| formula | system | theory | remark | ground-state partial charge on C from Bader analysis [e] | QTAIM charge of C in the presence of the core hole, including the hole's charge [e] | adsorbate's uptake of Bader electrons in response to core ionisation (overstates the charge transfer) |
|---|---|---|---|---|---|---|
| SiO₂ (amorphous, 4.1 surface OH per nm²) | C atom (in C4H10OSi; bonded to 2 H and 2 C) of the adsorbed product of the step O-H* + O-Si(nPr)(OMe)2* → (O)2Si(nPr)(OMe)* + MeOH (earlier: Si(nPr)(OMe)3 binds at O-H and loses OMe as MeOH), adsorbed at an areal density of 0.69/nm² | r2SCAN on r2SCAN+rVV10 geometries | one small patch, and a learned potential made the glass; the surface is metastable, as it has a lower form; the product may have lower forms | 0.07 | -1.08 | 0.07 |